crystal, symmetry, theory, net spin moment [Bohr magnetons per atom]
B₅AsN₄, P2₁/c, r²SCAN+rVV10, 0.00
vanadium ditelluride, P-1, r²SCAN+rVV10, 0.66
Zn₂TiMoN₄ (zinc titanium molybdenum nitride), Pm, r2SCAN, 0.00
Re₄Tc₅Ge (rhenium technetium germanide), Amm2, r2SCAN, 0.00
Fe₁₂ThO₂₀ (iron thorium oxide), F23, r2SCAN, 0.00
MnGeSi₂N₅, Cm, r²SCAN+rVV10, 0.00
SnV₇B₈O₂₄, R-3, r²SCAN+U, 0.38
Mg₂MoO₄ (magnesium molybdenum oxide), Fd-3m, r²SCAN+U, 0.00
Ca₂CuSe₃ (calcium copper selenide), P3m1, r2SCAN, 0.00
YGe3N3, P1, r2SCAN, 0.00
MgRu₂O₆ (magnesium ruthenium oxide), Pbcn, r²SCAN+rVV10, 0.00
TiMnH (titanium manganese hydride), R3, r2SCAN, 0.65